With PBEsol on HSE06 geometries, we obtain for Sc on Hf's site next to Si on Hf's site in monoclinic HfO2 (P21/c) (charge 0, spin 1/2, about C1 symmetry, nucleus: Sc with 6 O at 2.05 to 2.27 Å, part of the defect, 3.04 Å from the atom with the most spin) (remark: not checked against measurements; a lower, rearranged state exists) a ⁴⁵Sc quadrupolar coupling constant C_Q of -32.7 MHz. Calculations on iron at the zirconium position in zirconia (P42/nmc) with DFT-r2SCAN yield a local magnetic moment on the Fe atom in charge state -1, within its PAW sphere of 4.11 μ_B and a local magnetic moment on the Fe atom in charge state -2, within its PAW sphere of 3.63 μ_B. With r2SCAN+rVV10, we obtain for the reaction Si-O + H2S → Si-SH + H-O of one molecule with one Si-O bond in amorphous SiOCN with 11% H (modelled as Si40O40N18C10H14) (at one 1.62 Å bond picked as typical, with the attacked Si bonded to 3 O and 1 N, and the leaving O to 2 Si at an angle of 120° to the bond, with the molecule beside it, before it reacts) (remark: the glass is a bond-switching model) a Bader effective charge of the Si being attacked of 3.21 e, a Bader charge of the leaving oxygen of -1.64 e, a q_Bader(S of the molecule) of 0.04 e and a QTAIM charge of the transferred H atom of 0.00 e. With LAK on r2SCAN geometries, we obtain for an H atom (neighbours In at 1.85 Å (which has 5 O), In at 2.10 Å (4 O); nearest O at 2.49 and 2.51 Å) at an O vacancy holding one H (charge -1; as H on metal; the missing O was bonded to 3 In and 1 Zn; nearest metals In at 2.0 Å, Zn at 2.2 Å, In at 2.3 Å, In at 2.3 Å and Ga at 3.0 Å) in a-InGaZnO (In:Ga:Zn = 3:1:1) (remark: such values missed their lab check, which had only other elements; a learned potential made the glass; it may ionize in a larger cell; metals trap two of the electrons, and in HSE06 such forms are almost never as stable as charge +1; includes a lasting rearrangement of the glass) a ²H C_Q of 0.040 MHz and an EFG asymmetry parameter η of 0.58. Calculations on gaseous HfCl3(NiPr2) (name: trichloro(diisopropylamido)hafnium) with G0W0@ωB97X-D3(BJ)//ωB97X-D3(BJ) (remark: not checked against measurements) yield a binding energy of occupied level 19, counted from the highest, with levels of like energy grouped of 20.4 eV, a binding energy of occupied level 20, counted from the highest, with levels of like energy grouped of 22.8 eV, a binding energy of occupied level 21, counted from the highest, with levels of like energy grouped of 23.5 eV, a binding energy of occupied level 22, counted from the highest, with levels of like energy grouped of 24.3 eV, a binding energy of occupied level 23, counted from the highest, with levels of like energy grouped of 25.4 eV and a binding energy of occupied level 24, counted from the highest, with levels of like energy grouped of 28.0 eV. With PBEsol on rescaled r2SCAN geometries, we obtain for a suspended (0001)-oriented film, 1.05 nm in thickness, of vanadium disilicide (P6222) (5 atomic layers) (remark: this method missed its lab check on elements' work functions) a work function Φ of 4.14 eV. With r2SCAN+rVV10, we obtain for anion-site As-doped (4.17%) layered hexagonal GaN, constrained flat (stress-free, Ga48N46As2 cell) an effective coordination number around Ga of 3.2, an average length of bonds to Ga of 1.924 angstrom, an effective coordination number around N of 3.2, an average length of bonds to N of 1.920 angstrom, an effective coordination number around As of 4.8 and an average length of bonds to As of 2.303 angstrom. With r2SCAN+rVV10 with HSE06 band edges, we obtain for an aluminum interstitial in ordered Mg0.75Cd0.25Te (P-43m) (an ordered alloy, with the pure elements as reservoirs) (remark: a lower state may be missing; not checked against measurements) a formation energy for E_F in the middle of the band gap of 2.02 eV and a ground-state defect charge for E_F − E_V = E_g/2 of 1 e. Calculations on the reaction Sc(MeCp)3* → Sc(cyclo[C(CH2)CHCHCHCH])(MeCp)2* + H* on Al/Sc-terminated Al3Sc(111) precovered with 2.5 CH3CH(CH2)CH3 per nm² (2.03 nm² cell) with optB88-vdW//rev-vdW-DF2 (remark: the same calculation in rev-vdW-DF2 missed its lab check on clean surfaces' barriers; the surface itself rearranges; the layer rearranges into a higher form than its reference, and a lower one may exist) yield an E_TS − E_IS, with the adsorbed reactant as initial state of 1.32 eV and a change in apparent activation energy relative to the clean surface, both measured from the gas phase of -0.11 eV. Calculations on Ga on Si's site next to Zr on Si's site in α-quartz SiO2 (P3221) (charge 0, spin 1/2, about C1 symmetry, nucleus: Zr with 4 O at 1.90 to 2.05 Å, part of the defect, 2.05 Å from the atom with the most spin) with DFT-HSE06 (remark: HSE06, which gave the structure, may spread the hole too far) yield a f-electron spin density integrated over the atomic PAW sphere of 0.001 electrons. With DD-PBE0 on HSE06 geometries, we obtain for a defect pair of zinc at the gallium position and germanium at the gallium position in beta-gallium oxide (C2/m) (charge +1, spin 1/2, on the Ga site with 4 O at a mean 1.84 Å and the Ga site with 4 O at a mean 1.84 Å, about C1 symmetry) a combined contribution of all gallium atoms to the net spin magnetisation of -0.02 electrons, a combined contribution of all germanium atoms to the net spin magnetisation of 0.00 electrons, a combined contribution of all oxygen atoms to the net spin magnetisation of 1.02 electrons and a combined contribution of all zinc atoms to the net spin magnetisation of 0.00 electrons. Calculations on the band of the bend of SiH bonded to three Si (6 modes per cell) beside the reacting site before the step SiHCl3(g) → SiHCl2* + Cl* (at two bonded surface atoms (bare Si and bare Si)) on Si(110) covered with hydrogen except at the reacting site (1.3 nm² cell) with DFT-PBEsol yield an intensity-weighted centroid of the harmonic frequencies of 585 cm-1. With DFT-r2SCAN, we obtain for an O atom (bonded to 1 In and 3 Ga; 2.41 Å from the defect) at interstitial H (charge -1; as H on metal; nearest metals Ga at 1.6 Å, Ga at 1.6 Å, Ga at 2.5 Å, Ga at 3.1 Å and Ga at 3.3 Å) in a-InGaZnO (In:Ga:Zn = 1:4:1) (remark: such values missed their lab check; a learned potential made the glass; usually not the lowest form at this charge; includes a lasting rearrangement of the glass) a ¹⁷O C_Q of -3.97 MHz and an EFG asymmetry parameter η of 0.70. Calculations on a Ga atom (bonded to 4 O; 3.20 Å from the defect) at an O vacancy with one H 3.3 Å away (charge -1; as H on metal; the missing O was bonded to 2 Ga and 1 Zn; the metals nearest to the vacant site are In at 1.5 Å, Ga at 1.8 Å, Zn at 2.1 Å, In at 3.2 Å and Ga at 3.3 Å) in a-InGaZnO (In:Ga:Zn = 1:2:1) with DFT-r2SCAN (remark: not checked against measurements; a learned potential made the glass; metals trap two of the electrons, and in HSE06 such forms are almost never as stable as charge +1; without the cell's charged background, about 0.2 eV higher per unit of positive charge; with the core hole its sign may differ) yield an initial-state Ga 1s binding energy relative to the average for gallium in the defect-free film of 0.11 eV and a Ga 1s BE shift (initial state only, same atom, defective minus pristine) of 0.04 eV. With DFT-r2SCAN, we obtain for a defect pair of a hydrogen interstitial and scandium at the hafnium position in ordered Hf0.5Zr0.5O2 (Pc) (polar orthorhombic phase, Hf and Zr in alternate (001) planes, charge 0) a Bader charge on a single O atom at 3.1 Å from the defect centre of -1.33 e, a Bader charge on a single Zr atom at 3.1 Å from the defect centre of 2.65 e, a Bader charge on a single Hf atom at 3.1 Å from the defect centre of 2.64 e, a Bader charge on a single Hf atom at 3.2 Å from the defect centre of 2.65 e, a Bader charge on a single O atom at 3.2 Å from the defect centre of -1.35 e and an avg. Bader charge (2 O sites, 3.6 Å from defect center) of -1.35 e. With PBEsol + Landauer transport, we obtain for the Zn-doped (21-31) twin boundary in hcp Ru (substituting for Ru, 3.21 solute atoms per nm²) (remark: the same calculation in r2SCAN missed its lab check on pure metals' clean boundaries; may not be converged) a solute-induced increase in specific grain boundary resistance of 0.111 fΩ m², a RA of 0.878 fΩ m², an electron reflection coefficient R (mean) of 57.0 % and a Landauer conductance per unit area of 0.6486 ×10¹⁵ S/m². With r2SCAN molecular dynamics, we obtain for the recoil ejection of N from the surface of surface obtained by adding 16.7 N atoms per nm² to bare Cu(110) (kick along the outward normal to the N atom, which has 4 N-Cu bonds to the surface and lies 0.05 Å below the highest atom, 0.72 nm² cell at 0 K, one trajectory after a recoil of 6.146 eV) an outward z-displacement of N at time 102.19 fs of 3.54 angstrom. With RPBE//r2SCAN+rVV10, we obtain for the etch step (*Br)(*SH)2ZnBr → the surface without it + ZnBr2(g) (ZnBr2 leaving; once the site has reacted with 2 HBr) on adsorbate-free zinc-blende ZnS(110) surface (1.22 nm² cell) (remark: not checked against measurements; no saddle was found) an activation energy E_a of 0.15 eV. Calculations on the formation of CH3C(CH3)OH* and H* from CH3CH(CH3)OH* on the Ir(111) slab with EtCp preadsorbed at a surface density of 1.9 nm⁻² (1.61 nm² cell) with harmonic transition-state theory on optB88-vdW//rev-vdW-DF2 (remark: the same calculation in rev-vdW-DF2 missed its lab check on clean surfaces' barriers; may be too fast, as any rise to the separated fragments isn't counted) yield a log₁₀ of the forward rate constant k_f (s⁻¹) at 200 °C of 5.0, a log₁₀ of the forward rate constant k_f (s⁻¹) at 300 °C of 6.3 and a log₁₀ of the forward rate constant k_f (s⁻¹) at 400 °C of 7.3. Calculations on the titanium adatom on the silicon-terminated (021) face of C49-phase TiSi2 (top atoms shifted to the lowest form found in the cut's own cell) with RPBE (remark: the same calculation in r2SCAN missed its lab check on pure metals' adatoms; a lower path may exist; uses lower magnetic states in which it wasn't relaxed) yield an E_m (⊥ [100]) of 1.18 eV and a ΔE_f + ΔE_m for diffusive transport perpendicular to [100], stoichiometric crystal at 300 °C of 2.68 eV. Calculations on the cleavage of AlI3* into AlI2* and I* on the (110) face of Al/Ni-terminated NiAl predosed with 1.2 iPr-dad per square nanometre (1.64 nm² cell, iPr-dad: 1,4-diisopropyl-1,4-diazabutadiene) with RPBE//rev-vdW-DF2 (remark: an adsorbed state may be short-lived; an earlier saddle may be higher) yield an E_TS − E_IS, with the adsorbed reactant as initial state of 0.16 eV. With harmonic transition-state theory on RPBE//rev-vdW-DF2, we obtain for the reaction Co(acac)3* → Co(acac)2* + acac* on Si-terminated CoSi2(111) precovered with 6.1 H per nm² (1.49 nm² cell, acac: acetylacetonate) (remark: DFT didn't follow the whole path; may be too fast, as any rise to the separated fragments isn't counted) a decadic logarithm of the reactive sticking coefficient at 300 °C in the absence of blocking by the layer of -25.9. Calculations on Rh2Si (Pnma) (Co2Si-type structure, axes b < a < c, in tension along [100], other stresses relaxed) with DFT-r2SCAN yield a transverse strain perpendicular to the loading direction and to [010] at 1% tensile strain of -0.5 %, a transverse strain perpendicular to the loading direction and to [010] at 2.5% tensile strain of -1.1 %, a transverse strain perpendicular to the loading direction and to [010] at 5% tensile strain of -2.1 %, a transverse strain perpendicular to the loading direction and to [010] at 7.5% tensile strain of -3.1 %, a transverse strain perpendicular to the loading direction and to [010] at 10% tensile strain of -3.9 % and a transverse strain perpendicular to the loading direction and to [010] at 12.5% tensile strain of -4.6 %. Calculations on the band of the symmetric C-H stretch of CH2 bonded to C and Zn (mixed with the antisymmetric C-H stretch of CH3 bonded to C; one mode per cell) at the reacting site after the step ZnEt2 → ZnEt* + Et* on pristine Rh(111) (1.0 nm² cell) with rev-vdW-DF2 (remark: the product may have lower forms) yield an average bond length for the stretching mode of 1.103 angstrom. Calculations on H interstitial in amorphous In-Sn-Zn-O (In:Sn:Zn = 4:1:1) (150-atom sample no. 6) with DD-PBE0 (remark: a learned potential made the glass; the activation energy is too high, to judge by measurements on In-Ga-Zn oxides) yield a macroscopic migration barrier, highest saddle on the easiest long-range path minus deepest-site energy, q = +1 of 1.59 eV. Calculations on an N dangling bond (two Si back-bonds) carrying added H in the interface region of Si3N4 on polar GaN (3.4 Å into the amorphous Si3N4 from interface 2, the N face, (000-1), of GaN against Si3N4) with DFT-r2SCAN (remark: one site in one model; a lower structure may be missing; not checked against measurements) yield a H removal energy referenced to the free atom at E_F = (E_c + E_v)/2 of GaN (positive if bound) of 4.26 eV and a H binding energy relative to the gas-phase atom (positive when bound, electron chemical potential at the GaN CBM) of 3.17 eV. With HSE06-D3(BJ) on r2SCAN+rVV10 geometries, we obtain for a PtSSe (Se-Pt-S from the bottom) on PtSe2 bilayer midway between AbC AbC and AbC BcA stacking (sites lettered from the bottom, anions in capitals, strained to a common lattice) (remark: not checked against measurements; sensitive to the layer spacing, which this method didn't relax) an interlayer sliding energy measured from the AbC AbC registry of 62.56 meV per unit cell. With TASK on r2SCAN geometries, we obtain for Ia-3 In2O3 containing 1.9×10²¹ P atoms/cm³ in place of 6.25% of the In atoms (periodic array of neutral dopants, site beside 6 O, at the undoped r2SCAN lattice, site symmetry 2, no spin-orbit coupling) (remark: the same calculation in HSE06 missed its lab check; the host is distorted throughout the cell) a band-filling shift of the absorption edge for as many electrons in the rigid bands of the dopant-free host of 2.249 eV, a Drude effective mass of the dopant-free host with as many conduction electrons, modelled with rigid bands of 0.708 m0 and a bare plasma frequency ω_p of the pristine host under rigid-band n-type doping to the same carrier density of 2.73 eV. Calculations on the Si vacancy near the interface of an Al2O3 layer on 4H-SiC(0001) (4.0 Å into the 4H-SiC from interface 2, the C face, (000-1), of 4H-SiC against Al2O3, at a site bonded to 4 C) with HISS (remark: one site in one model; the defect moves or rebonds away from this site; includes a wider rearrangement of the stack; involves a charge that breaks a bond of the interface's own; not converged with the cell's size; the same calculation in HSE06 missed its lab check) yield a (+2/-2) charge transition level above the VBM of 4H-SiC of 1.46 eV and a (-2/-3) charge transition level above the VBM of 4H-SiC of 2.64 eV. With DD-r2SCAN, we obtain for Mg on Si's site next to Mg on Si's site in 4H-SiC (P63mc) (in its lowest form at each charge) (remark: the spin is unsure; not checked against measurements) a lowest eigenvalue of the elastic dipole tensor in charge state +1, with the Fermi level at the VBM (positive for lattice expansion) of 19.3 eV, a middle principal elastic dipole moment at charge +1, Fermi level at VBM (sign convention: positive expands the crystal) of 22.7 eV and a P_1 in the +1 charge state for E_F = E_v (elastic dipole principal values ordered P_1 ≥ P_2 ≥ P_3, positive for dilatation of the crystal) of 24.1 eV. With r2SCAN+rVV10, we obtain for a C atom (bonded to H and 2 C, and to 3 Co of the surface) of intact adsorbed CoCp2 on bare Co(0001) surface (coverage 1.19 per nm²) (remark: partly dissociated, with a bond stretched by over 18%; at best metastable, as a reacted form is lower) an interatomic distance between bonded C and H atoms of 1.11 angstrom, a d_C-C of 1.45 angstrom, a shortest C–Co bond length to the surface of 2.22 angstrom, a distance from C to the farthest surface Co atom bonded to it of 2.40 angstrom and a height above the topmost non-hydrogen atom of the adsorbate-free surface of 1.9 angstrom. With harmonic transition-state theory on optB88-vdW//rev-vdW-DF2, we obtain for the reaction Al(N(CH3)2)(Cp)* → Al(N(CH3)2)* + (Cp)* on Al/Cu-terminated θ-CuAl2(101) (remark: the same calculation in rev-vdW-DF2 missed its lab check on barriers) a log₁₀ of the forward rate constant k_f (s⁻¹) at 200 °C of 7.4, a log₁₀ of the forward rate constant k_f (s⁻¹) at 300 °C of 8.3, a log₁₀ of the forward rate constant k_f (s⁻¹) at 400 °C of 8.9 and a log10(k_rev/s⁻¹) at 300 °C, per site at unit coverages of 11.0.